Simulation summary

formula, symmetry, system, functional, remark, result
CaYAgAl (110), No. 216, 12.8 Å slab, DFT (PBEsol), -, "near-Fermi-level density of states (DOS, window half-width ≈ 0.2 eV) 0.777 states/eV per atom"
Be3Zn4Te7, R3m, "Bi substituting for Te (site 5 of 7), 3.57% Bi", DFT (r2SCAN), "doubtful: the moment doesn't fit the electron count, so bands are partly filled on this k-mesh", computed largest eigenvalue gap in the neighborhood of the Fermi level 2.042 eV; computed gap between the highest occupied and lowest unoccupied levels 0.000 eV